formula; symmetry; method; remark; hole mass (harmonic mean over directions) [m_e]
Ge1 S1 Se1; No. 14; N12; doubtful; 2.200
Al2 Ge2 O7; No. 15; TPSS; -; 4.749